DFT results

[r2SCAN] SbSc4Te3 (space group Fmmm): density of states within about 0.4 eV of the Fermi energy = 0.638 states/eV per atom
[r²SCAN+D3(BJ)] O1-NiO2 (space group P-3m1), uniaxial [1-100] strain of +0.8% (remark: doubtful): directionally averaged hole effective mass (harmonic mean) = 3.300 m_0
[r²SCAN+D3(BJ)] SSe3Te2TiZr2 (space group Cm): density of states within about 0.2 eV of the Fermi energy = 0.201 states/eV per atom
[r²SCAN0] HScSeTe (space group Cmc21): theoretical min. direct gap = 2.414 eV
[rev-vdW-DF2] Mn5WZr4 (space group P4/mmm): density of states within about 0.2 eV of the Fermi energy = 0.908 states/eV per atom, spin polarization ratio near the Fermi energy = -29.93 %, largest on-site spin moment = 0.772 Bohr magnetons
[PBEsol] ordered Mg0.2Zn0.8S0.8Te0.2 (space group I-4m2): atomic volume = 21.5 A^3/atom
[HSE06] IrHgSe4 (space group P2/m) (remark: doubtful: it includes the strain energy of another functional's geometry): formation energy = -0.23 eV atom⁻¹
[PET-MAD-S 1.6 (machine-learned potential)] Cd3PbSe4 (space group Pm-3m): longitudinal acoustic velocity (polycrystalline average) = 3.683 km s⁻¹, transverse wave speed cT in a polycrystalline solid = 2.025 km s⁻¹, elastic Debye temperature θD = 230.8 K